formula	space group	case	functional	remark	result
the gas-phase ion-pair formation e⁻ + SnCl(NMe2) → SnCl⁻ + NMe2⁺ (rearranged) + e⁻	-	-	B2GP-PLYP-D3(BJ)//ωB97X-D3(BJ)	not checked against measurements	thermochemical threshold energy at 0 K 7.30 eV
3C-SiC	F-43m	Be on Si's site, net spin 2 μB at charge 0 and 1 μB at charge -1	HISS + one-dimensional multiphonon theory with HSE06 coupling	the spin is unsure; the carrier changes its orbital on the way; from an extrapolated curve; such values missed their lab check badly, and real capture can be far faster	direct multiphonon capture cross-section at 300 K (electron capture at charge 0) 3.8e-20 cm²
SiH3CH3* dissociating into SiH2CH3* and H* on Ni/Si-terminated NiSi (111) precovered with 1.9 1-dimethylamino-2-propoxide per square nanometre	-	1.54 nm² cell, dmap: 1-dimethylamino-2-propoxide	rev-vdW-DF2	this method missed its lab check on clean surfaces' barriers; the layer rearranges into a lower form than its reference; the layer has a lower arrangement that the search missed; the saddle has no imaginary mode on a rigid slab; the barrier may be too low, as DFT didn't follow the whole path; the top lies below the separated reactants or products	reverse activation barrier from the separately adsorbed products 1.17 eV
TiAl	P4/mmm	L1₀ structure, shear on the (110) plane in the [1-10] direction, all other stress components relaxed	r²SCAN	run without spin, though a magnetic state lies lower at the highest stress	distance between the Ti-Al neighbours that the load stretches most (at 17.5% shear strain) 2.999 Å; distance between the Ti-Al neighbours that the load stretches most (at 21% shear strain) 3.037 Å; distance between the Ti-Al neighbours that the load stretches most (at 22.5% shear strain) 3.054 Å; distance between the Ti-Al neighbours that the load stretches most (at 24.5% shear strain) 3.078 Å; distance between the Ti-Al neighbours that the load stretches most (at 28% shear strain) 3.128 Å